DFT results

Within HSE06, Ni3Co3FeMn (space group No. 65) (remark: doubtful: it includes the strain energy of another functional's geometry) is found to have an energy relative to the C2/m ordering of 2.233 meV atom⁻¹.

SnLi2I4 (space group No. 1) (P1 chemical order, 62% hetero-pairs) was studied in HSE12 (remark: doubtful: it includes the strain energy of another functional's geometry), where its energy relative to the C2/m ordering equals -2.827 meV atom⁻¹.

Within PBEsol, SnY2Te4 (space group No. 1) (Cm-type ordering) is found to have an energy relative to the C2/m ordering of -3.683 meV atom⁻¹.

Ba2OHI (space group No. 1) was studied in HSE06 (remark: doubtful: it includes the strain energy of another functional's geometry), where its energy relative to the C2/m ordering equals 40.78 meV atom⁻¹.

Within RPA@r²SCAN, ordered Sr0.5Ca0.5Se2 (space group No. 123) (remark: doubtful: it includes the strain energy of another functional's geometry) is found to have an energy relative to the C2/m ordering of 28.03 meV atom⁻¹.

Mg2ZnCdO4 (space group P1) (Cm order) was studied in PBEsol, where its energy relative to the C2/m ordering equals 0.222 meV atom⁻¹.

SnZnCu2O4 (space group No. 2) (P-1-type ordering) was studied in BLYP (remark: doubtful: it includes the strain energy of another functional's geometry), where its energy relative to the C2/m ordering equals -0.932 meV atom⁻¹.

Within HISS, Ba2Cu2Cd2Te5 (space group P1) (P1 order with 59% unlike pairs) (remark: doubtful: it includes the strain energy of another functional's geometry) is found to have an energy relative to the C2/m ordering of 25.08 meV atom⁻¹.

Within r2SCAN, PbZrSr2O6 (space group No. 51) is found to have an energy relative to the C2/m ordering of 2.016 meV atom⁻¹.

WSeTe (space group No. 1) was studied in r²SCAN+D3(BJ) (remark: doubtful: two programs disagree under rev-vdW-DF2), where its energy relative to the C2/m ordering equals 46.08 meV atom⁻¹.

Within PET-OMAD-S (machine-learned potential), PbSnTe2 (space group C2/m) is found to have an energy relative to the C2/m ordering of 1.202 meV atom⁻¹.

SnZrHf2S8 (space group No. 2) (P-1-type ordering) was studied in SevenNet-l3i5+D3(BJ) (machine-learned potential), where its energy relative to the C2/m ordering equals 0.807 meV atom⁻¹.

AlWO4 (space group No. 8) was studied in PET-MAD-S 1.6 (machine-learned potential), where its energy relative to the C2/m ordering equals 131.9 meV atom⁻¹.

ZrICl (space group No. 1) (Cm-type ordering) was studied in SOGGA11-X (remark: doubtful: it includes the strain energy of another functional's geometry), where its energy relative to the C2/m ordering equals 45.88 meV atom⁻¹.

Within BEEF-vdW, PtHf3Se8 (space group No. 2) (P-1-type ordering) (remark: doubtful: it includes the strain energy of another functional's geometry) is found to have an energy relative to the C2/m ordering of 23.57 meV atom⁻¹.

CdClI (space group Cm) (Cm order with 50% unlike pairs) was studied in r²SCAN+D3(BJ), where its energy relative to the C2/m ordering equals 35.54 meV atom⁻¹.

Within HISS, Hf4CN2 (space group No. 1) (remark: doubtful: it includes the strain energy of another functional's geometry) is found to have an energy relative to the C2/m ordering of -40.36 meV atom⁻¹.

HgPb3Te4 (space group No. 1) (P1 chemical order, 46% hetero-pairs) was studied in ωB97X (remark: doubtful: it includes the strain energy of another functional's geometry), where its energy relative to the C2/m ordering equals -40.05 meV atom⁻¹.

Sb4As2SeS2 (space group No. 1) (Cm-type ordering) was studied in r2SCAN (remark: doubtful: it includes the strain energy of another functional's geometry), where its energy relative to the C2/m ordering equals -8.301 meV atom⁻¹.

Ga2MgAg2Y2 (space group No. 1) (P1-type ordering) was studied in HSE03+SOC (remark: doubtful: it includes the strain energy of another functional's geometry), where its energy relative to the C2/m ordering equals 38.38 meV atom⁻¹.

WOBr2I2 (space group No. 2) (P-1 chemical order, 57% hetero-pairs) was studied in LDA (remark: doubtful: it includes the strain energy of another functional's geometry), where its energy relative to the C2/m ordering equals 7.281 meV atom⁻¹.

Li2NaCs2Br5 (space group No. 2) was studied in CAM-B3LYP (remark: doubtful: it includes the strain energy of another functional's geometry), where its energy relative to the C2/m ordering equals -156.0 meV atom⁻¹.

ordered Sn0.25Ge0.75P (space group No. 6) was studied in HSE06+D3(BJ) (remark: doubtful: it includes the strain energy of another functional's geometry), where its energy relative to the C2/m ordering equals 5.255 meV atom⁻¹.

CrVB2 (space group No. 6) was studied in SevenNet-0 (machine-learned potential), where its energy relative to the C2/m ordering equals -0.384 meV atom⁻¹.